## CH2CHC(C)O* + O* → CHCHC(C)O* + OH* on Mo(321)
optB88-vdW//rev-vdW-DF2 results
remark: not checked against measurements
reaction energy for separately adsorbed reactants and products: 0.31 eV

## a-HfO2 with an OH site density of 6.7 sites/nm², reaction [C2H5O]* + Hf(NMe2)4 → NMe2* + [C2H5O]Hf(NMe2)3 (Hf(NMe2)4 = tetrakis(dimethylamido)hafnium) at a full inhibitor layer of ethanol (bound by EtOH + OH* → C2H5O* + H2O; 5.9 per nm²), 1.19 nm² of surface per supercell
rev-vdW-DF2//r2SCAN+rVV10 results
remark: not checked against measurements; one patch of a glass that a learned potential made
energy change of reaction from isolated reactants to adsorbed products: -0.18 eV
reaction energy between isolated reactants and isolated products: 0.42 eV